When the (11-20) surface of α-LiGaO2 (R-3m) (4.4 Å film) is calculated with HSE06@PBE, the conduction band minimum below the vacuum level is 3.16 eV.

We ran PBE on the (11-20) surface of GaAl3Sb4 (R3m) (6.6 Å film) and found that its conduction band minimum below the vacuum level is 4.76 eV.